First-principles data

Formula	System	Theory	Remark	Arrhenius activation energy of desorption of the gaseous product (250 °C) [eV]	Log10 of the prefactor of desorption of the gaseous product in s⁻¹ (250 °C)	Log10 of the rate constant of desorption of the gaseous product in s⁻¹ (250 °C)
amorphous SiO2 with 4.1 OH per 100 Å² of surface	reaction C3H9OSi* + H* → C3H10OSi at a full inhibitor layer of (diethylamino)trimethylsilane (bound by SiMe3(NEt2) + H* → SiC3H9* + C4H11N; 2.8 per nm²), 1.45 nm² cell	transition-state theory on r2SCAN+rVV10	this method missed its lab check on layers' densities and losses; one patch of a glass that a learned potential made; the slab has a lower form; with estimated vibrations	0.57	17.4	11.9